DFT results

pseudomorphic Al0.25Ga0.75N on GaN(0001), Al atom (bonded to 3 N at 1.85 to 1.86 Å; 2.0 Å from the defect's centre; 3.5 Å into the Al0.25Ga0.75N from the interface at the N face (000-1) of GaN) at an N vacancy (charge +1; 4.1 Å into the Al0.25Ga0.75N from the interface at the N face (000-1) of GaN) in a stack by PBEsol ΔSCF on HSE06 geometries (remark: atoms' shifts narrowly missed their lab check; one small model of the interface; the alloy is an ordered stand-in; the frozen core made Al's shifts 12% off in test molecules) -> core-level Al 2p binding-energy shift (relative to the mean line inside the Al0.25Ga0.75N without the defect) 0.70 eV, initial-state part of the Al 2p shift (relative to the mean line inside the Al0.25Ga0.75N without the defect) 1.04 eV, final-state (screening) part of the Al 2p shift (relative to the mean line inside the Al0.25Ga0.75N without the defect) -0.34 eV
AlAs (aluminum arsenide), defect pair of a vacancy on the arsenic sublattice and interstitial hydrogen, charge +2, atom: Al with 3 As at 2.39 to 2.40 Å, 2.9 Å from the defect by r2SCAN ΔSCF (remark: such values missed their lab check, which had only other elements; one k-point can split like atoms by about 0.3 eV) -> core-level Al 2p binding-energy shift (relative to the perfect crystal) 1.21 eV, initial-state part of the Al 2p shift (relative to the perfect crystal) 1.24 eV, final-state (screening) part of the Al 2p shift (relative to the perfect crystal) -0.03 eV